Experiment gives unstrained Cu3SbS4 (famatinite, I-42m) a band gap of 0.74 eV (298 K). When famatinite Cu3SbS4 (+2% strain applied along the [100] axis) is calculated with AM05, the calculated band-gap energy is 0.0 eV.
When Sn3TeSe5 (R3) (biaxially strained by +1.5% in the (0001) plane) is calculated with DD-r2SCANH, the calculated band-gap energy is 0.9 eV.